DD-RSH-CAM predicts that interstitial Co in Pb2ZrTiO6 (R3m) has a nearest-neighbour distance dNN of Co (neighbour: O), charge +6 of 1.80 Å, a nearest-neighbour distance dNN of Co (neighbour: O), charge +5 of 1.80 Å, a nearest-neighbour distance dNN of Co (neighbour: O), charge +3 of 1.83 Å, a nearest-neighbour distance dNN of Co (neighbour: O), charge +2 of 2.01 Å and a nearest-neighbour distance dNN of Co (neighbour: O), charge -1 of 2.12 Å.